Task: estimate the vdW-DF-cx result for the double perovskite LiLa<sub>2</sub>TaO<sub>6</sub>(010) surface (8.6 Å thick).
Answer: theoretical E<sub>gap</sub> 3.5 eV